Computed values

According to DFT (PBEsol), CdZn2S3 (Cc, #9) has a mean atomic volume of 20.9 Å3/atom. According to HSE06+BSE, Sr3Sc2O5S (P4/mmm, #123) has a refractive index at λ = 589 nm from the Bethe–Salpeter equation of 2.169. At the r2SCAN+D3(BJ) level, Cd2Hg2SSe3 (P3m1, #156) shows a mean atomic volume of 27.9 Å3/atom. According to r2SCAN+SOC, Ag2SiSn (P4/mmm, #123) (remark: doubtful) has an average v_F of 11.53 10⁵ m/s. At the DFT-LDA level, CdIn4P4S (R3m, #160) shows an electron effective mass m* of 0.05 m₀. According to DFT (PBEsol), ScTlGeBr6 (P312) (remark: doubtful) has an electron effective mass m* of 2.62 m₀. At the DFT (PBEsol) level, KVOBr3Cl (P1) shows a mean atomic volume of 25.5 Å3/atom. At the DFT (PBEsol) level, Ba2Sb2O7 (C2/m) shows a calculated direct gap E_g,dir of 2.632 eV. According to DFT (PBEsol), CaZnPH (R-3m, #166) has a calculated band gap E_g of 0.51 eV. According to DFT (PBEsol), RhCo3Pt2 (P2/m) has a polycrystalline longitudinal sound velocity of 5.287 km s⁻¹, a polycrystalline transverse sound velocity of 2.901 km s⁻¹ and a Debye temperature derived from elastic moduli of 412.6 K. According to MACE-MPA-0 (machine-learned potential), Zr3Ti2NbN6 (P3m1, #156) has a mean atomic volume of 11.1 Å3/atom. According to r2SCAN+rVV10, AlB2N3 (Cm, #8) (P = 2.5 GPa) has a calculated band gap E_g of 3.27 eV. According to DFT (r2SCAN), CaHgI2 (R-3m, #166) ((11-20) in-plane biaxial strain of +4.5%) has a length of lattice vector c of 31.39 Å, a mass density of 4.391 g/cc, an average nearest-neighbour interatomic distance of 3.437 Å, a shortest center-to-vertex distance in the Ca coordination polyhedron of 3.144 Å, a longest Ca bond length in the first coordination shell of 3.195 Å and a strain along the (11-20) plane normal of -1.321 %. At the DFT (r2SCAN) level, Rb5AuI4 (I4/mmm, #139) shows a unit cell dimension a of 5.187 Å, a length of lattice vector c of 36.59 Å, a mass density of 3.818 g/cc, an average nearest-neighbour interatomic distance of 3.618 Å, a shortest center-to-vertex distance in the I coordination polyhedron of 3.627 Å and a longest I bond length in the first coordination shell of 3.730 Å. According to DFT (r2SCAN), SbFeO3 (Pm) (remark: not the ground state) has a calculated band gap E_g of 1.21 eV. According to B3PW91, BaSrTe2 (P4/mmm) has a calculated band gap E_g of 2.80 eV.